DFT results

PtNi₅ (101) surface [P4/mmm], slab thickness = 12.5 Å by DFT-PBEsol -> density of states N(E) averaged over approximately EF ± 0.2 eV 1.663 states/eV per atom, spin polarization P close to the Fermi level -73.93 %, maximum local spin moment 0.827 μ_B
Mg₃Y₂Au₄ [P-3m1] by DFT (LDA) -> density of states N(E) averaged over approximately EF ± 0.2 eV 0.552 states/eV per atom
ZrTa₂C (100) surface [Cmmm], slab thickness = 9.6 Å by r²SCAN+rVV10 -> density of states N(E) averaged over approximately EF ± 0.2 eV 0.639 states/eV per atom
Ba₂Ag, thin (100)-oriented layer, approximately 12 Å thick, with Cu on the outermost Ag sites by DFT-r2SCAN -> density of states N(E) averaged over approximately EF ± 0.2 eV 0.913 states/eV per atom
Ba₃Au₄, thin (010)-oriented layer, approximately 12 Å thick, with Ag on the outermost Au sites by DFT-PBEsol -> density of states N(E) averaged over approximately EF ± 0.2 eV 0.593 states/eV per atom
SrTl₃, thin (111)-oriented layer, approximately 8 Å thick, with La on the outermost Sr sites by DFT-r2SCAN (remark: doubtful: the k-mesh, or the interpolation on it, may be too coarse) -> density of states N(E) averaged over approximately EF ± 0.2 eV 0.653 states/eV per atom
SrRu₂SiP (100) surface [I4mm], slab thickness = 6.2 Å by HSEsol -> density of states N(E) averaged over approximately EF ± 0.2 eV 0.362 states/eV per atom
CaMgCu (100) surface [P4/nmm], slab thickness = 16.9 Å by SG4 -> density of states N(E) averaged over approximately EF ± 0.2 eV 0.685 states/eV per atom
HfZrAs2S2 [Imm2] by r²SCAN+SOC -> density of states N(E) averaged over approximately EF ± 0.2 eV 0.167 states/eV per atom
ZrTi₄Co (110) surface [P4/mmm], slab thickness = 4.2 Å by DFT-PBEsol -> density of states N(E) averaged over approximately EF ± 0.2 eV 1.345 states/eV per atom
Pd2ZnIn [Fm-3m], (110) surface, 4.4 Å film by DFT-HSE06 -> density of states N(E) averaged over approximately EF ± 0.2 eV 0.349 states/eV per atom
Hf₂AgCu (110) surface [P4mm], slab thickness = 9.4 Å by DFT-r2SCAN -> density of states N(E) averaged over approximately EF ± 0.2 eV 0.595 states/eV per atom